First-principles data

LaYO3 (space group P-3m1) (+1.6% biaxial strain in the (0001) plane, other dimensions held) was studied in r²SCAN+D3(BJ), where its electron effective mass equals 1.01 m_e.
Within GFN1-xTB (tight binding), 8H-carborundum (+3% equibiaxial strain in (10-10)) is found to have an electron effective mass of 0.56 m_e. As measured, unstrained SiC (α, P63mc) has an electron mass of 0.62 m_e (weighted average over directions).
sinoite (disilicon dinitride oxide) (-0.8% equibiaxial strain in (001)) was studied in PBEsol+D3(BJ), where its electron effective mass equals 0.46 m_e.
rock-salt RbBr (space group Fm-3m) (+3% biaxial strain in the (110) plane, other dimensions held) was studied in LDA, where its electron effective mass equals 0.34 m_e.
Within GGA-PBE, Ba2ScTaO6 (space group Amm2) is found to have an electron effective mass of 0.75 m_e.
Within PBE+D3(BJ), Si2GeN4 (space group P2_1/m, No. 11) is found to have an electron effective mass of 0.43 m_e.
tin(IV) oxide (space group P6_222, No. 180) was studied in GGA-PBEsol, where its electron effective mass equals 0.36 m_e. When SnO2 (P42/mnm) is measured, the electron mass is 0.3 m_e (density-of-states).
hexagonal lanthanum sesquioxide ((0001) plane strained biaxially by -3%, remaining dimensions unchanged) was studied in GGA-PBEsol, where its electron effective mass equals 1.18 m_e.